First-principles data

crystal, functional, remark, bond dissociation energy (BDE) at 0 K [eV]
the gas-phase dissociation TaCl4(OH) → TaCl3(OH) + Cl, PBE0-D3(BJ)//ωB97X-D3(BJ), not checked against measurements, 3.83